Calculated properties

TASK predicts that a Ga vacancy near the interface of Al2O3 on GaN(0001) (3.4 Å into the GaN from interface 1, the Ga face, (0001), of GaN against Al2O3, at a site bonded to 4 N) (remark: one site in one model; a metastable level in HSE06; the defect moves or rebonds away from this site; includes a wider rearrangement of the stack; not converged with the cell's size; the same calculation in HSE06 missed its lab check) has an ε(+2/+1) − E<sub>VBM</sub>, GaN of 2.51 eV. HISS predicts that a Ga dangling bond (backed by three N) with added OH near the interface of SiO2 on the polar faces of GaN (0.7 Å into the GaN from interface 1, the Ga face, (0001), of GaN against SiO2) (remark: one site in one model; a metastable level in HSE06; a lower structure may be missing; the defect moves or rebonds away from this site; the same calculation in HSE06 missed its lab check) has an ε(+2/+1) − E<sub>VBM</sub>, GaN of 3.05 eV.